Simulation summary

compound	symmetry	functional	result
tetragonal W6MoCr	P4/mmm, No. 123	r2SCAN	reflectance at 450 nm 56 %; reflectance at 550 nm 54 %; reflectance at 633 nm 53 %; reflectance at 650 nm 54 %
Eu2CmTaO6	P21/c	r2SCAN	V/N 14.4 Å³ per atom
FrCrP2S7	C2	r2SCAN+rVV10	Cr 3d orbital occupancy per atom 4.7; VBM-referenced center of mass of the occupied Cr 3d partial DOS -1.80 eV; P 3p orbital occupancy per atom 2.8; S 3p orbital occupancy per atom 4.6; VBM-referenced center of mass of the occupied S 3p partial DOS -2.54 eV
cubic Ba6UO8	Fm-3m, No. 225	r2SCAN+U	Ba 5p orbital occupancy per atom 5.8; occupied Ba 5p band center relative to the Fermi level -14.37 eV; U 6d orbital occupancy per atom 1.6; occupied U 6d band center relative to the Fermi level -5.58 eV; U 5f orbital occupancy per atom 2.6; occupied U 5f band center relative to the Fermi level -3.25 eV